HSE06 at r²SCAN's lattice run on diamond cubic elemental silicon (Fd-3m), complex of an oxygen interstitial defect and a nitrogen interstitial defect, charge +1, Cs symmetry, local vibrational mode: the highest of 6 finished: harmonic mode frequency ω (64-site supercell, Brillouin zone sampled at one point) = 1022 cm^-1